1. LiTaIrAl (F-43m, no. 216), +4.5% (001) biaxial strain: DFT-LDA elastic strain energy 47.22 meV per atom, mean in-plane stress σ<sub>∥</sub> (positive = tensile) 11.74 GPa
2. ordered InAs<sub>0.8</sub>Sb<sub>0.2</sub> (I-4m2, no. 119), uniaxial strain ε = +2.4% along [001]: SOGGA elastic strain energy 2.346 meV per atom, uniaxial stress (+ tensile, − compressive) 1.108 GPa
3. ordered GeS<sub>1.5</sub>Se<sub>0.5</sub> (Pm, no. 6), +2% biaxial strain in (100), no Poisson relaxation: DFT-LDA elastic strain energy 9.282 meV per atom, mean in-plane stress σ<sub>∥</sub> (positive = tensile) 3.700 GPa
4. rock-salt barium telluride (Fm-3m, no. 225), +3% biaxial strain in (110), no Poisson relaxation: rev-vdW-DF2 elastic strain energy 16.38 meV per atom, mean in-plane stress σ<sub>∥</sub> (positive = tensile) 1.867 GPa